Simulation summary

[DFT-r2SCAN] La4 Pd1 Pt2 (C2/m): CIE L* = 76, CIELAB a* = -1, CIELAB b* (+ yellow, − blue) = 10, CIELAB chroma C* = 10
[DFT-r2SCAN] Al7 C3 N3 (P63mc): CIE L* = 48, CIELAB a* = 1, CIELAB b* (+ yellow, − blue) = -3, CIELAB chroma C* = 4
[DFT-r2SCAN] Cu1 In1 La4 (C2/c): CIE L* = 85, CIELAB a* = -1, CIELAB b* (+ yellow, − blue) = 2, CIELAB chroma C* = 3
[r2SCAN+rVV10] Se1 Te2 Y3 (C2/m): CIE L* = 66, CIELAB a* = 9, CIELAB b* (+ yellow, − blue) = 33, CIELAB chroma C* = 35
[DFT-r2SCAN] Ba2PdAuAl6 (R-3m): CIE L* = 79, CIELAB a* = 2, CIELAB b* (+ yellow, − blue) = 0.00, CIELAB chroma C* = 2
[DFT-r2SCAN] Li2BaMg2Si2 (R-3m): CIE L* = 71, CIELAB a* = 2, CIELAB b* (+ yellow, − blue) = 1, CIELAB chroma C* = 2
[DFT-r2SCAN] ZnGaSn2 (P4/mmm): CIE L* = 95, CIELAB a* = 1, CIELAB b* (+ yellow, − blue) = -1, CIELAB chroma C* = 1
[DFT-r2SCAN] Ag1 Pt6 Ta1 (P4/mmm): CIE L* = 85, CIELAB a* = -2, CIELAB b* (+ yellow, − blue) = 0.00, CIELAB chroma C* = 2
[DFT-r2SCAN] Fe1 Ir1 Pt1 Ta1 (Pmmm): CIE L* = 82, CIELAB a* = -1, CIELAB b* (+ yellow, − blue) = -2, CIELAB chroma C* = 3
[r2SCAN+rVV10] BaIn2As2 (R-3m): CIE L* = 71, CIELAB a* = 1, CIELAB b* (+ yellow, − blue) = -3, CIELAB chroma C* = 3
[DFT-r2SCAN] Au3 Cd1 (Pm-3m): CIE L* = 84, CIELAB a* = 9, CIELAB b* (+ yellow, − blue) = 9, CIELAB chroma C* = 13
[DFT-r2SCAN] Sr2CaZn9 (R-3m): CIE L* = 88, CIELAB a* = 2, CIELAB b* (+ yellow, − blue) = 11, CIELAB chroma C* = 11
[DFT-r2SCAN] Ir1 La3 Pd1 Rh1 Sn3 (P-6): CIE L* = 76, CIELAB a* = 4, CIELAB b* (+ yellow, − blue) = 2, CIELAB chroma C* = 4
[DFT-r2SCAN] Co1 Gd2 Si2 (C2/m): CIE L* = 73, CIELAB a* = -1, CIELAB b* (+ yellow, − blue) = 3, CIELAB chroma C* = 3
[DFT-r2SCAN] MgZrFe4 (F-43m): CIE L* = 80, CIELAB a* = -1, CIELAB b* (+ yellow, − blue) = 8, CIELAB chroma C* = 8
[DFT-r2SCAN] Cu2 Y1 Zn2 (P4/nmm): CIE L* = 89, CIELAB a* = -4, CIELAB b* (+ yellow, − blue) = 24, CIELAB chroma C* = 24
[DFT-r2SCAN] Bi2 Pd4 Pt1 (C2/m): CIE L* = 81, CIELAB a* = -1, CIELAB b* (+ yellow, − blue) = 3, CIELAB chroma C* = 3
[DFT-r2SCAN] B2 Fe1 V2 (P4/mbm): CIE L* = 78, CIELAB a* = 1, CIELAB b* (+ yellow, − blue) = 1, CIELAB chroma C* = 2
[DFT-r2SCAN] Ge3 La2 Rh1 (Pmm2): CIE L* = 77, CIELAB a* = -2, CIELAB b* (+ yellow, − blue) = 5, CIELAB chroma C* = 6
[DFT-r2SCAN] Nb1 Ta2 W1 (P4/mmm): CIE L* = 75, CIELAB a* = 2, CIELAB b* (+ yellow, − blue) = -1, CIELAB chroma C* = 2
[DFT-r2SCAN] Al2 Cu5 Fe1 (P4/mmm): CIE L* = 83, CIELAB a* = 0.00, CIELAB b* (+ yellow, − blue) = 10, CIELAB chroma C* = 10
[DFT-r2SCAN] Ag1 Al5 Ga4 (C2/m): CIE L* = 96, CIELAB a* = 0.00, CIELAB b* (+ yellow, − blue) = 1, CIELAB chroma C* = 1
[DFT-r2SCAN] Sr6Pt2Ag (P-31m): CIE L* = 84, CIELAB a* = -8, CIELAB b* (+ yellow, − blue) = 28, CIELAB chroma C* = 29
[DFT-r2SCAN] Au1 Co1 Zr3 (C2/m): CIE L* = 81, CIELAB a* = 0.00, CIELAB b* (+ yellow, − blue) = 6, CIELAB chroma C* = 6